DFT results

compound; case; method; remark; result
Hf0.5Zr0.5O2, tetragonal, S.G. P42/nmc, cation sites 3.12% Mg and 6.25% Ta; no applied stress, one SQS realization with cell contents Zr15Hf14Ta2MgO64; r2SCAN+rVV10; "the tetragonal cell is distorted, and is tetragonal only on average; the atoms moved further after the cell was relaxed, which leaves some stress"; "mean Born effective charge of Ta 6.30 e; mean Born effective charge of Hf 5.29 e; mean Born effective charge of Zr 5.37 e; mean Born effective charge of Mg 2.31 e; mean Born effective charge of O -2.65 e"
HfO2:Ca,Ta (3.12 and 6.25 cat%, respectively) in the monoclinic P21/c phase; no applied stress, one SQS realization with cell contents Hf29Ta2CaO64; r2SCAN+rVV10; -; "mean Born effective charge of Ta 6.18 e; mean Born effective charge of Hf 5.15 e; mean Born effective charge of Ca 2.53 e; mean Born effective charge of O -2.57 e"